Simulation summary

crystal & space group & system & functional & remark & result \\
\hline
Hf2Pt2S3Se5 & Cm & sheet, 2 layers & HSE06+D3 & - & computed E$_{g}$^dir 1.352 eV \\
SnZrS$_{4}$ & Pmc2$_{1}$, no. 26 & 2D sheet, 1L nanosheet & r2SCAN+D3(BJ) & - & energy of cleavage 0.3 J m⁻² \\
Ni$_{2}$Co$_{5}$Fe$_{2}$Si & P4/mmm, no. 123 & - & BEEF-vdW & doubtful: it includes the strain energy of another functional's geometry & formation enthalpy -0.1 eV/atom \\
ordered Ga$_{0.875}$Al$_{0.125}$As & Fmm2, no. 42 & Zn$_\text{Ga}$ (site 2 of 3), sublattice concentration 1/14 & r2SCAN & doubtful & substitution energy E$_{sub}$ 0.7 eV \\
Sn$_{4}$Pt & P4/nbm, no. 125 & (101) surface plane, thickness t = 8.5 Å & PBEsol & - & DOS within ~0.2 eV of E$_{F}$ 0.392 states/eV per atom \\
Al$_{4}$GaInCdLa & P4mm, no. 99 & - & LDA & - & computed bandgap energy 0.0 eV \\
Zr2WSi2 & P4/mbm & neutral W vacancy, 30-atom cell & HSE06 & - & DOS within ~0.4 eV of E$_{F}$ 0.305 states/eV per atom \\
Nb$_{5}$TaC$_{3}$ & R3, no. 146 & neutral V$_\text{Nb}$ (site 3 of 3), 36-atom supercell & r2SCAN+SOC & - & DOS within ~0.4 eV of E$_{F}$ 0.484 states/eV per atom \\
AlCuPtRh & F$\bar{4}$3m, no. 216 & Ir$_\text{Pt}$, sublattice concentration 1/8 & HSE06 & - & DOS within ~0.4 eV of E$_{F}$ 0.294 states/eV per atom \\
ordered In$_{0.5}$Ga$_{0.5}$P$_{0.875}$As$_{0.125}$ & Cm, no. 8 & Pb$_\text{In}$ (site 1 of 4), sublattice concentration 1/12 & PET-OMat-S (machine-learned potential) & - & substitution energy E$_{sub}$ 1.3 eV \\
W$_{2}$Ba$_{3}$O$_{9}$ & R$\bar{3}$c, no. 167 & Na$_\text{Ba}$, sublattice concentration 1/6 & PBEsol & - & substitution energy E$_{sub}$ 5.2 eV \\
Hf$_{4}$C$_{2}$SbAs & P$\bar{6}$m2, no. 187 & Ti$_\text{Hf}$ (site 1 of 2), sublattice concentration 1/16 & PBEsol & - & DOS within ~0.4 eV of E$_{F}$ 0.417 states/eV per atom \\
SnSeTe & Pnma, no. 62 & (001) surface plane, thickness t = 8.8 Å & PBEsol+D3 & doubtful: it includes the strain energy of another functional's geometry & surface formation energy 0.4 J m⁻² \\
NiPtTa$_{4}$ & P4/mcc, no. 124 & (101) surface plane, thickness t = 7.8 Å & WC & doubtful: it includes the strain energy of another functional's geometry & surface formation energy 3.0 J m⁻² \\
kesterite Cu2ZnGeS4 & I-4 & P substituting for Zn, 1 in 5 & r2SCAN+rVV10 & - & M$_{tot}$ per cell 1 μB; largest atomic spin magnetic moment 0.285 μB \\
wurtzstannite Cu2ZnSiSe4 & - & B substituting for Zn, 1 in 4 & r2SCAN & - & unit cell dimension a 7.790 Å; b lattice parameter 6.680 Å; lattice constant c 6.355 Å; average distance from the dopant site to its 4 nearest neighbors 2.128 Å; volumetric strain based on volume per atom -2.176 % \\
Zn$_{2}$Rh$_{2}$Ba & I4/mmm, no. 139 & La$_\text{Ba}$, sublattice concentration 1/5 & HSE06 & - & substitution energy E$_{sub}$ -1.5 eV \\
Ba2SrCa & F-43m & (110) surface, 9.9 Å film & r2SCAN+SOC & doubtful & DOS within ~0.2 eV of E$_{F}$ 1.366 states/eV per atom \\
La12AsPS10 & C2/m & - & PET-OMat-S (machine-learned potential) & - & G$_{H}$ 35.08 GPa; VRH-averaged elastic modulus E 91.27 GPa; highest Γ-point phonon frequency of the simulation cell 260.1 cm⁻¹; La$_{6}$PS$_{5}$–La$_{6}$AsS$_{5}$ mixing energy (C2/m endmembers as reference) 0.196 meV atom⁻¹; ν$_{VRH}$ 0.301; isotropic aggregate V$_{P}$ 4.697 km s⁻¹ \\
CuAl2-type iron digermanide & - & Ru$_\text{Ge}$, sublattice concentration 1/16 & PBEsol & - & substitution energy E$_{sub}$ 1.1 eV \\
SnI2O6F2 & P21 & neutral F vacancy (site 2 of 2), 44-atom cell & rVV10 & doubtful: the cell isn't fully relaxed & M$_{tot}$ per cell 0.998 μB; largest atomic spin magnetic moment 0.130 μB \\
Ca$_{2}$SCl$_{2}$ & R$\bar{3}$m, no. 166 & 2D sheet, 3 ML & PBEsol+D3(BJ) & - & IP 7.1 eV \\
CdI2-type SiS2 & P-3m1 & Ru substituting for Si, 1 in 9 & PBEsol & doubtful: the moment doesn't fit the electron count, so bands are partly filled on this k-mesh & M$_{tot}$ per cell 1.84 μB; largest atomic spin magnetic moment 1.029 μB \\
AlB$_{2}$P$_{2}$As & I$\bar{4}$m2, no. 119 & (100) surface plane, thickness t = 6.9 Å & HSE12 & - & computed bandgap energy 0.4 eV \\